{"formula": "Ga3N3OZn(010) surface", "sg": "Pmn21", "xc": "r2SCAN meta-GGA", "surface energy [J/m²]": 1.56}
{"formula": "Bi2O6Tl(103) surface", "sg": "P42/mnm", "xc": "r2SCAN meta-GGA", "surface energy [J/m²]": 0.85}
{"formula": "rocksalt yttrium monoselenide(100) surface", "sg": "Fm-3m", "xc": "r2SCAN meta-GGA", "surface energy [J/m²]": 0.47}
{"formula": "Ag2InGaS4", "sg": "I-4", "case": "(101) surface, another cut", "xc": "r2SCAN meta-GGA", "surface energy [J/m²]": 0.45}
{"formula": "VPt8", "sg": "I4/mmm", "case": "(301) surface", "xc": "r2SCAN meta-GGA", "surface energy [J/m²]": 1.81}
{"formula": "LiMg6", "sg": "R-3", "case": "(11-20) surface", "xc": "r2SCAN meta-GGA", "surface energy [J/m²]": 0.71}
{"formula": "L12-ordered CoPt3(111) surface", "xc": "r2SCAN meta-GGA", "surface energy [J/m²]": 1.73}
{"formula": "Fe13Ge2(131) surface", "sg": "P-1", "xc": "r2SCAN meta-GGA", "surface energy [J/m²]": 2.21}
{"formula": "HfNTi2(001) surface", "sg": "C2/m", "xc": "r2SCAN meta-GGA", "surface energy [J/m²]": 2.35}
{"formula": "GaRhTh(20-21) surface", "sg": "P-62m", "xc": "r2SCAN meta-GGA", "surface energy [J/m²]": 1.36}
{"formula": "Fe3Mn(321) surface", "sg": "Pm-3n", "xc": "r2SCAN meta-GGA", "surface energy [J/m²]": 2.46}
{"formula": "Mn6Sn6Tm(10-13) surface", "sg": "P6/mmm", "xc": "r2SCAN meta-GGA", "remark": "perhaps lowered by a distortion", "surface energy [J/m²]": 1.03}